Simulation summary

crystal	space group	theory	result
triclinic Ca(HSeO₃)₂·H₂O	#2	DFT (r2SCAN)	single-crystal elastic constant C11 61.9 GPa; single-crystal elastic constant C12 12.7 GPa; single-crystal elastic constant C13 10.2 GPa; single-crystal elastic constant C22 82.3 GPa; single-crystal elastic constant C23 19.3 GPa; single-crystal elastic constant C33 71.3 GPa
monoclinic Ge2 Mo1 V6	#12	DFT (r2SCAN)	single-crystal elastic constant C46 -0.7 GPa
beta-Cu₅O₂(SeO₃)₂Cl₂	-	DFT (r2SCAN)	single-crystal elastic constant C46 4.5 GPa
monoclinic Bi1 O9 Ta3	#11	DFT (r2SCAN)	single-crystal elastic constant C11 248 GPa; single-crystal elastic constant C12 40.9 GPa; single-crystal elastic constant C13 105 GPa; single-crystal elastic constant C22 317 GPa; single-crystal elastic constant C23 19.3 GPa; single-crystal elastic constant C33 203 GPa